Q: What does PBEsol on r2SCAN+rVV10 geometries give for a short-circuited WSi₂(001)/Hf₀.₅Zr₀.₅O₂(001)/WSi₂(001) capacitor with a ferroelectric Pca2_1 film and Si-terminated electrodes (8 cation planes thick, ordered alloy, tetragonal WSi2 strained to fit the film, abrupt single-domain model, polarization counted from cubic fluorite, polarized from bottom to top, with one O moved from the film's outermost layer into the electrode at the bottom interface, one per 53 Å², neutral cell) (remark: not checked against measurements; an unfinished lab check has two electrodes in the wrong order)?
A: The energy change on moving that oxygen atom into the electrode is 3.47 eV.

Task: estimate the PBEsol on r2SCAN+rVV10 geometries result for a shorted capacitor of polar (Pca21) Hf0.5Zr0.5O2 (001) between Rh(110) electrodes (8 cation planes thick, ordered alloy, fcc Rh strained to fit the film, abrupt single-domain model, polarization counted from cubic fluorite, polarized from bottom to top, with one O moved from the film's outermost layer into the electrode at the top interface, one per 79 Å², neutral cell) (remark: not checked against measurements; an unfinished lab check has two electrodes in the wrong order).
Answer: energy change on moving that oxygen atom into the electrode 3.54 eV

Q: What does RPBE on r2SCAN+rVV10 geometries give for the Pt/o-Hf₀.₅Zr₀.₅O₂/Pt stack in short circuit ((001)-oriented Pca2_1 film, (110)-oriented metal) (8 cation planes thick, ordered alloy, fcc Pt strained to fit the film, abrupt single-domain model, polarization counted from cubic fluorite, polarized from bottom to top, with one O moved from the film's outermost layer into the electrode at the top interface, one per 79 Å², neutral cell) (remark: not checked against measurements; the electrode is strained by up to 5.7%; an electrode reconstructed; the defect is spread over several sites; includes a change in the film far from the defect; includes the electrode's rearranging; an unfinished lab check has two electrodes in the wrong order)?
A: The energy change on moving that oxygen atom into the electrode is 2.93 eV.

Q: What does LDA on r2SCAN+rVV10 geometries give for the Ir/o-Hf₀.₅Zr₀.₅O₂/Ir stack in short circuit ((001)-oriented Pca2_1 film, (110)-oriented metal) (8 cation planes thick, ordered alloy, fcc Ir strained to fit the film, abrupt single-domain model, polarization counted from cubic fluorite, polarized from bottom to top, with one O moved from the film's outermost layer into the electrode at the bottom interface, one per 79 Å², neutral cell) (remark: not checked against measurements; an unfinished lab check has two electrodes in the wrong order)?
A: The energy change on moving that oxygen atom into the electrode is 4.62 eV.

Q: What does PBEsol on r2SCAN+rVV10 geometries give for a short-circuited MoSi₂(001)/Hf₀.₅Zr₀.₅O₂(001)/MoSi₂(001) capacitor with a ferroelectric Pca2_1 film and Si-terminated electrodes (8 cation planes thick, ordered alloy, tetragonal MoSi2 strained to fit the film, abrupt single-domain model, polarization counted from cubic fluorite, polarized from bottom to top, with one O moved from the film's outermost layer into the electrode at the top interface, one per 53 Å², neutral cell) (remark: not checked against measurements; an unfinished lab check has two electrodes in the wrong order)?
A: The energy change on moving that oxygen atom into the electrode is 3.85 eV.

Q: What does r2SCAN+rVV10 give for the TiN/o-Hf₀.₅Zr₀.₅O₂/TiN stack in short circuit ((001)-oriented Pca2_1 film, Ti-terminated (111) electrodes) (8 cation planes thick, ordered alloy, rock-salt TiN strained to fit the film, abrupt single-domain model, polarization counted from cubic fluorite, polarized from bottom to top, with one O moved from the film's outermost layer into the electrode at the bottom interface, one per 79 Å², neutral cell) (remark: not checked against measurements; an electrode reconstructed; the vacancy moved or changed its form; the defect is spread over several sites; an unfinished lab check has two electrodes in the wrong order; the film became distorted at an interface)?
A: The energy change on moving that oxygen atom into the electrode is 0.42 eV.

Q: What does r2SCAN+rVV10 give for a shorted capacitor of polar (Pca21) Hf0.5Zr0.5O2 (001) between CoAl(110) electrodes (8 cation planes thick, ordered alloy, CsCl-type CoAl strained to fit the film, abrupt single-domain model, polarization counted from cubic fluorite, polarized from bottom to top, with one O moved from the film's outermost layer into the electrode at the bottom interface, one per 79 Å², neutral cell) (remark: not checked against measurements; the electrode is strained by up to 6.9%; an unfinished lab check has two electrodes in the wrong order)?
A: The energy change on moving that oxygen atom into the electrode is 3.34 eV.

Task: estimate the LDA on r2SCAN+rVV10 geometries result for a shorted Hf₀.₅Zr₀.₅O₂ FeCAP (Pca21 phase, (001) orientation) with RhAl(110) on both sides (8 cation planes thick, ordered alloy, CsCl-type RhAl strained to fit the film, abrupt single-domain model, polarization counted from cubic fluorite, polarized from bottom to top, with one O moved from the film's outermost layer into the electrode at the bottom interface, one per 79 Å², neutral cell) (remark: not checked against measurements; an electrode reconstructed; an unfinished lab check has two electrodes in the wrong order).
Answer: energy change on moving that oxygen atom into the electrode 1.09 eV

Task: estimate the RPBE on r2SCAN+rVV10 geometries result for the RuO₂/o-Hf₀.₅Zr₀.₅O₂/RuO₂ stack in short circuit ((001)-oriented Pca2_1 film, O-terminated (100) electrodes) (8 cation planes thick, ordered alloy, rutile RuO2 strained to fit the film, abrupt single-domain model, polarization counted from cubic fluorite, polarized from bottom to top, with one O moved from the film's outermost layer into the electrode at the top interface, one per 79 Å², neutral cell) (remark: not checked against measurements; an energy is sensitive to spin; the moved atom left the layer that it was put in; the defect is spread over several sites; an unfinished lab check has two electrodes in the wrong order; the film became distorted at an interface).
Answer: energy change on moving that oxygen atom into the electrode 3.71 eV

Q: What does RPBE on r2SCAN+rVV10 geometries give for a shorted capacitor of polar (Pca21) Hf0.5Zr0.5O2 (001) between Mo(110) electrodes (8 cation planes thick, ordered alloy, bcc Mo strained to fit the film, abrupt single-domain model, polarization counted from cubic fluorite, polarized from bottom to top, with one O moved from the film's outermost layer into the electrode at the bottom interface, one per 79 Å², neutral cell) (remark: not checked against measurements; the moved atom left the layer that it was put in; an unfinished lab check has two electrodes in the wrong order)?
A: The energy change on moving that oxygen atom into the electrode is 2.44 eV.

Task: estimate the spin-polarized r2SCAN+rVV10 on geometries relaxed without spin result for the IrO₂/o-Hf₀.₅Zr₀.₅O₂/IrO₂ stack in short circuit ((001)-oriented Pca2_1 film, O-terminated (100) electrodes) (8 cation planes thick, ordered alloy, rutile IrO2 strained to fit the film, abrupt single-domain model, polarization counted from cubic fluorite, polarized from bottom to top, with one O moved from the film's outermost layer into the electrode at the top interface, one per 79 Å², neutral cell) (remark: not checked against measurements; an electrode reconstructed; an unfinished lab check has two electrodes in the wrong order; the film became distorted at an interface).
Answer: energy change on moving that oxygen atom into the electrode 5.29 eV

Task: estimate the PBEsol with a finer k-mesh on r2SCAN+rVV10 geometries result for a short-circuited CoSi₂(001)/Hf₀.₅Zr₀.₅O₂(001)/CoSi₂(001) capacitor with a ferroelectric Pca2_1 film and Co-terminated electrodes (8 cation planes thick, ordered alloy, fluorite-type CoSi2 strained to fit the film, abrupt single-domain model, polarization counted from cubic fluorite, polarized from bottom to top, with one O moved from the film's outermost layer into the electrode at the top interface, one per 53 Å², neutral cell) (remark: not checked against measurements; the electrode is strained by up to 5.1%; an unfinished lab check has two electrodes in the wrong order).
Answer: energy change on moving that oxygen atom into the electrode 3.31 eV